Computed values

When ZrMnSi (P-62m) is calculated with r2SCAN meta-GGA, the theoretical band gap is 0.00 eV.
When TaNb2O6(011) surface (P21/c) is calculated with r2SCAN meta-GGA, the surface energy is 1.17 J/m².
We ran r²SCAN+U on NiAlO(AsO4) (Pnma) and found that its formation energy is -2.02 eV per atom.
When Hf2Zr6C5O4(20-1) surface (C2/m) is calculated with r2SCAN meta-GGA, the surface energy is 1.23 J/m².